Simulation summary

| Crystal | Space group | Case | Method | Remark | Result |
|---|---|---|---|---|---|
| Al4 La3 Sn2 | C2/m | - | r2SCAN | - | mean density of states in a window of roughly ±0.4 eV centred on EF 0.360 states/eV per atom |
| NpS | Fm-3m | (110) surface, 9.6 Å film | PBEsol | - | workfunction 2.79 eV |
| Ba3 Sb3 Sr2 | P6_3/mcm | neutral antisite Ba on the Sr sublattice, calculated in a cell of 32 atoms | HSE06 | - | mean density of states in a window of roughly ±0.4 eV centred on EF 0.323 states/eV per atom |
| Hf6In5Sb | Cmmm | (010) surface, 6.6 Å film | AM05 | doubtful: it includes the strain energy of another functional's geometry | E_surf 1.50 J/m^2 |